r2SCAN+U gives MgFe3B8O16 [P2] a mean atomic volume of 8 A^3/atom.